Simulation summary

| Crystal | Space group | Case | Functional | Remark | Result |
|---|---|---|---|---|---|
| LaMg2Si2 | P4/mmm | - | LDA | - | density of states within about 0.4 eV of the Fermi level 0.300 states/eV per atom |
| beta-diniobium carbide | P-31m | Cr(Nb), 1 out of 18 | r²SCAN | - | density of states within about 0.4 eV of the Fermi level 0.440 states/eV per atom |
| V8SeS3 | I4mm | - | rev-vdW-DF2 | - | density of states within about 0.4 eV of the Fermi level 0.774 states/eV per atom; energy of mixing from V2Se and V2S in the P4/nmm structure 0.258 meV/atom |
| Hf3NbS8 | P-3m1 | As substituting for S (site 3 of 4), 1 in 24 | r²SCAN+D3(BJ) | - | density of states within about 0.4 eV of the Fermi level 0.340 states/eV per atom |
| Zr2CrWTa4C8 | P-1 | - | r²SCAN | - | density of states within about 0.4 eV of the Fermi level 0.297 states/eV per atom; spin polarisation near the Fermi level -1.84 %; largest spin moment on one atom 2.386 μB; energy of mixing from ZrCrTa2C4 and ZrWTa2C4 in the C2/m structure -4.445 meV/atom |
| Pt3Co | Pm-3m | Sn(Co), 1 out of 8 | PBEsol | - | density of states within about 0.4 eV of the Fermi level 1.282 states/eV per atom; spin polarisation near the Fermi level -41.34 %; net spin moment of the cell 20.21 μB; largest spin moment on one atom 1.993 μB |
| Sn3Ge8C3 | Cm | - | HISS | - | density of states within about 0.4 eV of the Fermi level 0.061 states/eV per atom |
| Pt2Si3 | P63/mmc | - | LDA (VWN) | - | density of states within about 0.4 eV of the Fermi level 0.293 states/eV per atom |
| Pd2HfMg | P63/mmc | Cu(Pd), 1 out of 16 | optB86b-vdW | - | density of states within about 0.4 eV of the Fermi level 0.597 states/eV per atom |
| Ag2Sr3 | R-3 | - | r²SCAN+D3(BJ) | - | density of states within about 0.4 eV of the Fermi level 0.716 states/eV per atom |
| CuMg7O8 | P4/mmm | neutral Mg(Cu), supercell size: 64 atoms | LDA | - | density of states within about 0.4 eV of the Fermi level 0.148 states/eV per atom |
| NbTaCN | P3m1 | Cl(N) (site 3 of 3), 1 out of 12 | PBEsol | - | density of states within about 0.4 eV of the Fermi level 0.376 states/eV per atom |
| Pt2RhMg3 | P-3m1 | Ca(Mg) (next to 4 Pt and 4 Rh), 1 out of 24 | TM | - | density of states within about 0.4 eV of the Fermi level 0.252 states/eV per atom |
| NiCu3Zn2Se8 | Imm2 | - | r²SCAN | - | density of states within about 0.4 eV of the Fermi level 0.734 states/eV per atom; energy of mixing from Zn5NiSe8 and Cu5NiSe8 in the F-43m structure 8.669 meV/atom |
| delta-tungsten mononitride | - | La(W), 1 out of 18 | HISS | doubtful: the cell isn't fully relaxed | density of states within about 0.4 eV of the Fermi level 0.121 states/eV per atom |
| Mo3V8Ti | P3m1 | Pb(Mo) (next to 3 Mo, 1 Ti and 12 V), 1 out of 9 | r²SCAN | - | density of states within about 0.4 eV of the Fermi level 0.843 states/eV per atom |